DFT results

In2AlSb2As (P3m1), (11-20) surface, 8.9 Å film by SevenNet-0 (machine-learned potential) -> surface energy 0.36 J/m2
yttrium cobalt silver antimonide Y2CoAgSb2 (R3m), (11-20) surface, 4.6 Å thick film by PET-MAD-S 1.6 (machine-learned potential) -> surface energy 1.07 J/m2
Al2PAs (R3m), (11-20) surface, 5.9 Å film by r²SCAN (remark: doubtful: it includes the strain energy of another functional's geometry) -> surface energy 1.00 J/m2
GeMoSi5W2 (0 1 0) (Cm), 9.1 Å thick film by SevenNet-0 (machine-learned potential) -> surface energy 1.12 J/m2